Crystal, Space group, System, Method, Remark, Total energy with respect to the Pmma structure [meV/atom]
6H-silicon carbide, P63mc, starting from the P63mc structure, DFT-PBE, -, -775.3
SiSn, P63/mmc, -, GFN1-xTB (tight binding), -, -93.18
NbAg, R-3m, -, PET-OMAD-S (machine-learned potential), -, -44.28
SiGe, P63/mmc, -, PW91, doubtful: it includes the strain energy of another functional's geometry, 381.3